Computed values

crystal & space group & system & theory & remark & result & experiment \\
\hline
monoclinic CF$_{4}$ & C2/c, no. 15 & - & HSE06+D3(BJ) & - & theoretical smallest direct gap 11.65 eV & - \\
monoclinic C$_{4}$H$_{4}$N$_{6}$S$_{5}$ & P2$_{1}$/c, no. 14 & - & r2SCAN+D3(BJ) & - & theoretical smallest direct gap 1.193 eV & - \\
monoclinic C$_{6}$H$_{4}$N$_{2}$O & P2$_{1}$/c, no. 14 & at p = 2 GPa & HSE06+D3 & - & theoretical smallest direct gap 3.477 eV & - \\
Ga3PAs2 & I-4m2 & - & DFT (LDA) & - & theoretical smallest direct gap 0.850 eV & - \\
Hf3PtS2Se6 & P2/m & - & r2SCANh & - & theoretical smallest direct gap 1.080 eV & - \\
tetragonal TiZrCa$_{2}$O$_{6}$ & P4/mmm, no. 123 & - & DFT-HSE06 & - & theoretical smallest direct gap 3.630 eV & - \\
Bi2Si3O9 & P63/m & -1.5% biaxial strain in the (10-10) plane & DFT-HSE06 & - & theoretical smallest direct gap 4.996 eV & - \\
rhombohedral Cu$_{6}$SrF$_{8}$ & R$\bar{3}$, no. 148 & +2.25% (0001) biaxial strain, out-of-plane dimension fixed & GW (G0W0 from PBEsol) & - & theoretical smallest direct gap 1.417 eV & - \\
rhombohedral ZnBa$_{3}$S$_{4}$ & R$\bar{3}$c, no. 167 & - & DD-PBE0 & - & theoretical smallest direct gap 3.227 eV & - \\
tetragonal GeSiO$_{4}$ & I4$_{1}$md, no. 109 & +1.5% equibiaxial strain in (001) & QSGW & - & theoretical smallest direct gap 6.996 eV & - \\
baddeleyite-type TiO$_{2}$ & P2$_{1}$/c, no. 14 & uniaxial strain ε = +3% along [010] & PBE0 & - & theoretical smallest direct gap 4.708 eV & unstrained TiO2 (anatase, I41/amd): smallest direct gap = 3.5 eV \\
Hf3PtS8 & P-3m1 & on the lattice of Hf3PtSe8 & rev-vdW-DF2 & - & theoretical smallest direct gap 1.345 eV & - \\
triclinic C$_{3}$H$_{6}$N$_{8}$ & P$\bar{1}$, no. 2 & at p = 1 GPa & DSH & - & theoretical smallest direct gap 6.954 eV & - \\
monoclinic HgAgLiSiTe$_{4}$ & Pc, no. 7 & - & DFT (LDA) & - & theoretical smallest direct gap 0.467 eV & - \\
C4H6N6O3 & C2/c & - & r2SCANh & - & theoretical smallest direct gap 3.178 eV & - \\
monoclinic C$_{8}$H$_{4}$N$_{2}$S$_{2}$ & P2$_{1}$/c, no. 14 & - & M08-SO & - & theoretical smallest direct gap 6.331 eV & - \\
tetragonal CSe$_{2}$ & P4$_{2}$/mnm, no. 136 & at p = 2 GPa & DD-r2SCANH & - & theoretical smallest direct gap 2.882 eV & - \\
rhombohedral Be$_{2}$BO$_{3}$H & R$\bar{3}$c, no. 167 & -3% equibiaxial strain in (0001) & DFT-HSE06 & - & theoretical smallest direct gap 7.883 eV; hole mass (harmonic mean over directions) 1.403 m_e; energy relative to the unstrained cell 24.83 meV/atom; mean in-plane stress, positive in tension -14.10 GPa & - \\
trigonal Sb$_{4}$S$_{3}$Se$_{2}$Te & P3m1, no. 156 & uniaxial strain ε = +0.75% along [1$\bar{1}$00] & HSE06+D3 & - & theoretical smallest direct gap 0.770 eV; energy relative to the unstrained cell 0.293 meV/atom; uniaxial stress, positive in tension 0.487 GPa & - \\
AgAlS2O8 & C2/m & - & r2SCAN0 & - & theoretical smallest direct gap 6.896 eV; median energy of the optical transitions 15.83 eV & - \\
tetragonal Bi$_{5}$Ir$_{5}$Ta$_{4}$ & I$\bar{4}$, no. 82 & - & DFT-HSE06 & doubtful: two programs disagree under PBEsol & theoretical smallest direct gap 1.782 eV & - \\
chalcopyrite AlAgTe$_{2}$ & - & at p = 4.5 GPa & DD-r2SCANH & - & theoretical smallest direct gap 2.627 eV & AlAgTe2 (I-42d) at ambient pressure: band gap = 2.27 eV \\
monoclinic C$_{8}$H$_{6}$S$_{2}$ & P2$_{1}$/c, no. 14 & uniaxial strain ε = +1.5% along [001] & HLE17 & - & theoretical smallest direct gap 2.874 eV & - \\
monoclinic Cd$_{5}$SrSe$_{6}$ & C2/m, no. 12 & - & DFT-HSE06 & - & theoretical smallest direct gap 1.623 eV & - \\